| Crystal | Space group | Functional | Volume-normalised absorption cross-section of a small spherical particle in water over 400–700 nm [μm²/μm³] | Volume-normalised absorption cross-section of a small spherical particle in water over 700–1350 nm [μm²/μm³] |
|---|---|---|---|---|
| SrMg$_5$Au$_2$ | Immm, No. 71 | r2SCAN | 21 | 3.7 |